Computed values

Ba2NiGe (R3m); r²SCAN; E<sub>f</sub> -0.4 eV per atom
Ta3Sn (Cmcm); vdW-DF-C09; DOS near E<sub>F</sub> (about ±0.2 eV) 0.852 states/eV per atom
AlGaN<sub>2</sub> (No. 115), +0.8% biaxial strain in the (001) plane; PBEsol on HSE06 bands + SOC (remark: doubtful); directionally averaged hole mobility at 300 K 39.97 cm²/Vs; average hole mobility in the strained plane at 300 K 42.80 cm²/Vs; μ<sub>p</sub> normal to the strained plane at 300 K 34.31 cm²/Vs; vs experimental value: Al0.5Ga0.5N (alloy, wurtzite, P63mc): hole mobility = 2.7 cm²/(V s) (film, 2.2e+17 carriers per cm³, p-type, Mg-doped, on AlN/sapphire template)
TaAlMg<sub>2</sub>O<sub>6</sub> (No. 225); QSGW; calculated band gap 4.3 eV
B3As2Sb (Imm2), +1.2% biaxial strain in the (010) plane; r²SCAN; calculated minimum direct band gap 1.567 eV
InCsS<sub>2</sub> (No. 166); TASK; calculated band gap 3.2 eV
ZnSrO<sub>2</sub> (No. 166), -2% biaxial strain in the (10-10) plane; GGA-PBEsol; low-frequency dielectric constant 7
SiGeO<sub>4</sub> (No. 30); optB86b-vdW; cell volume per atom 9 Å3/atom
Zn<sub>2</sub>LaSrSb<sub>2</sub> (No. 164); r²SCAN; D<sub>calc</sub> 6.099 g cm⁻³; mean nearest-neighbour distance 2.875 angstrom; unit-cell edge length a 4.443 angstrom; unit cell dimension c 9.569 angstrom; ⟨d⟩ from the Zn site to its 3 NNs 2.685 angstrom
Sn<sub>2</sub>CuAu<sub>2</sub>Co (No. 71), +0.75% uniaxial strain along [100]; HSE (remark: not the ground state; doubtful); strain energy 0.336 meV atom⁻¹; uniaxial stress (+ tensile, − compressive) 0.608 GPa
CoV<sub>6</sub>Se<sub>2</sub> (No. 189), on the lattice of Ti6CoSe2; AM05; DOS near E<sub>F</sub> (about ±0.2 eV) 1.437 states/eV per atom; spin polarisation in the vicinity of the Fermi level 7.71 %; largest single-site spin moment (m<sub>max</sub>) 0.151 μ_B
AlYLaZn (No. 216); GGA-PBEsol; wavenumber of the lowest-lying optical phonon at the Brillouin zone centre (negative if imaginary) 106.4 cm^-1; λ 0.570; electron mean free path at 300 K 3.895 nm